crystal & case & theory & remark & lattice thermal conductivity at 300 K (free paths limited by boundaries to 20 nm) [W/(m K)] & lattice thermal conductivity at 300 K (free paths limited by boundaries to 100 nm) [W/(m K)] & lattice thermal conductivity at 300 K (free paths limited by boundaries to 1000 nm) [W/(m K)] \\
\hline
β-SiC & substitutional Mn impurity at the Si site, charge +1, 2 unpaired electrons, no free-carrier scattering, 1e20 defects/cm³ & PBEsol (partly with r²SCAN force constants) + T-matrix and Boltzmann transport & the same calculation in r2SCAN missed its lab check on dopants that give free carriers; the defect's scattering is probably a little low; leaves out scattering by the defect's spin or reorientation; may not be converged in the phonon mesh; from a small supercell, whose images affect the defect strongly & 29.7 & 66.6 & 127 \\